Calculated properties

When BeB₂C₂ (Pmc2₁) is calculated with r²SCAN, the density is 2.29 g/cm³ and the cohesive energy (E_coh) is 6.42 eV per atom.